The recoil ejection of HfCl3 from the surface of chlorinated monoclinic HfO2(-111), with 2.3 terminal Cl and 6.9 bridging Cl per nm² (kick along the outward normal to the group HfCl3 as a whole with ligands that it shared with its neighbours, which has 4 Hf-O and 5 Cl-Hf bonds to the surface and whose Hf lies 2.16 Å below the highest atom, 1.31 nm² cell at 0 K, one trajectory after a recoil of 17.21 eV) was studied in r2SCAN molecular dynamics (remark: may be off, as the trajectory didn't conserve energy well), where its magnetic moment enclosed by the atom-centred spheres of the HfCl₃ at a simulation time of 15.9 fs equals 0.00 Bohr magnetons, its magnetic moment enclosed by the atom-centred spheres of the HfCl₃ at a simulation time of 32.57 fs equals 0.00 Bohr magnetons, its magnetic moment enclosed by the atom-centred spheres of the HfCl₃ at a simulation time of 52.89 fs equals 0.00 Bohr magnetons, its magnetic moment enclosed by the atom-centred spheres of the HfCl₃ at a simulation time of 73.44 fs equals 0.00 Bohr magnetons, its magnetic moment enclosed by the atom-centred spheres of the HfCl₃ at a simulation time of 97.57 fs equals 0.00 Bohr magnetons and its magnetic moment enclosed by the atom-centred spheres of the HfCl₃ at a simulation time of 124.53 fs equals 0.00 Bohr magnetons.